DFT results

Compound & Case & Theory & Interatomic distance d(As-N) [angstrom] & min. As-O distance (centre to ligand) [angstrom] & Center-to-ligand d$_{max}$(As–O) [angstrom] & Narrowest N–As–O angle [°] & Maximum N-As-O angle [°] & ∠O–As–O [°] \\
\hline
gaseous As(NH2)(OtBu)2⁺ & doublet, cation of: aminobis(tert-butoxy)arsine & ωB97X-D3(BJ) & 1.784 & 1.700 & 1.721 & 99 & 108 & 108 \\